monoclinic Pb4ZnSnHg2Te8 (C2/m)
functional: vdW-DF2
remark: doubtful: it includes the strain energy of another functional's geometry
Pb2SnHgTe4–Pb2ZnHgTe4 mixing energy (P2/m endmembers as reference): 3.070 meV per atom

tetragonal Hf5Mn4Ru(110) (P4/mmm), 8.9 Å film
functional: GGA-PBEsol
specific surface energy: 2.37 J m-2

rhombohedral PtTe (R-3m)
functional: SG4
density of states N(E) averaged over approximately E_F ± 0.4 eV: 0.461 states/eV per atom

trigonal Hf3Zr2Se6Te4 (P3m1), vanadium at the Zr position (site 1 of 2), 1 in 6
functional: PET-OMat-S (machine-learned potential)
remark: doubtful: it includes the strain energy of another functional's geometry
energy of substitution: 2.08 eV